hexagonal AlCdGd3S7 (P63) by r²SCAN -> principal EFG component Vzz at the Al site -0.18 ×10²¹ V/m², asymmetry parameter of the electric field gradient at Al 0.00, size of the Al NMR quadrupolar coupling CQ 0.638 MHz, maximum aluminum nuclear quadrupole resonance (NQR) frequency 0.191 MHz
rhombohedral ZnAgF6 (R-3) by r²SCAN -> principal EFG component Vzz at the Ag site -14.8 ×10²¹ V/m², asymmetry parameter of the electric field gradient at Ag 0.24, principal EFG component Vzz at the Zn site -3.71 ×10²¹ V/m², asymmetry parameter of the electric field gradient at Zn 0.43, size of the Zn NMR quadrupolar coupling CQ 10.9 MHz, maximum zinc nuclear quadrupole resonance (NQR) frequency 3.17 MHz
Ti2Co5SiB2 (P4/mbm) by r²SCAN -> principal EFG component Vzz at the B site 0.05 ×10²¹ V/m², asymmetry parameter of the electric field gradient at B 0.83, size of the B NMR quadrupolar coupling CQ 0.050 MHz, maximum boron nuclear quadrupole resonance (NQR) frequency 0.027 MHz
monoclinic Sn3Pb2Se6 (C2/m) by r2SCAN+rVV10 -> principal EFG component Vzz at the Pb site 8.24 ×10²¹ V/m², asymmetry parameter of the electric field gradient at Pb 0.10